Simulation summary

low quartz (silicon dioxide), B atom occupying an O lattice site (BO); HSE (remark: this charge state isn't settled); nearest-neighbour B–Si distance, charge state -1 1.86 Å; B off-site displacement, q = -1 0.39 Å; nearest-neighbour B–Si distance, charge state -2 1.88 Å; B off-site displacement, q = -2 0.51 Å
Si2ON2 (disilicon dinitride oxide) (Cmc21), B atom occupying a N lattice site (BN); DD-RSH-CAM; nearest-neighbour B–Si distance, charge state -1 1.85 Å; B off-site displacement, q = -1 0.36 Å; nearest-neighbour B–Si distance, charge state -2 1.82 Å; B off-site displacement, q = -2 0.55 Å
GeSi3 (P-4m2), interstitial B, an ordered alloy; HSE (remark: this charge state isn't settled); nearest-neighbour B–Si distance, charge state -1 1.98 Å